In3BiTe4 (space group I4/mmm, tetragonal) was studied in TM (remark: doubtful), where its DOS within ~0.2 eV of EF equals 0.541 states/eV per atom.
Within TM, Cu3FeS4 (space group I-42m, tetragonal) is found to have a DOS within ~0.2 eV of EF of 0.470 states/eV per atom, a spin polarization ratio near the Fermi energy of 58.31 % and a max. atomic spin moment ms of 2.756 μB.
FeSnSi2 (space group Cmcm) was studied in revTPSS, where its DOS within ~0.2 eV of EF equals 0.439 states/eV per atom.
Within DFT (LDA), Co4Cu3Al (space group Cm, monoclinic) is found to have a DOS within ~0.2 eV of EF of 1.063 states/eV per atom, a spin polarization ratio near the Fermi energy of -54.55 % and a max. atomic spin moment ms of 1.367 μB.
SrCaAu2In2 (space group P-3m1, trigonal) was studied in DFT-HSE06, where its DOS within ~0.2 eV of EF equals 0.389 states/eV per atom.
Within SCAN, WRu (space group P4/nmm, tetragonal) is found to have a DOS within ~0.2 eV of EF of 1.001 states/eV per atom and an average Fermi velocity of 4.397 10⁵ m/s.
Co2Ga3 (space group P-3m1, trigonal) (+2% uniaxial strain along [0001]) was studied in DFT-PBEsol, where its DOS within ~0.2 eV of EF equals 0.843 states/eV per atom, its energy relative to the unstrained structure equals 4.482 meV atom⁻¹ and its longitudinal stress in uniaxial tension (+) or compression (−) equals 5.271 GPa.
Pd3Se (space group Cmcm) was studied in vdW-DF2, where its DOS within ~0.2 eV of EF equals 0.402 states/eV per atom.
Nb3In (space group Pm-3n) was studied in DFT-PBEsol, where its DOS within ~0.2 eV of EF equals 1.557 states/eV per atom.
TaZr2TiN2 (space group Amm2, orthorhombic) was studied in WC, where its DOS within ~0.2 eV of EF equals 0.436 states/eV per atom.
Rh2Pd3 (space group R-3m) (at 6 GPa) was studied in WC, where its DOS within ~0.2 eV of EF equals 1.702 states/eV per atom.
TiTaPt2AlCu3 (space group Pmm2, orthorhombic) (-1% biaxial strain in the (001) plane) was studied in DFT-PBEsol, where its DOS within ~0.2 eV of EF equals 0.620 states/eV per atom, its energy relative to the unstrained structure equals 1.383 meV atom⁻¹ and its average in-plane stress (σxx + σyy)/2 (tensile > 0) equals -1.415 GPa.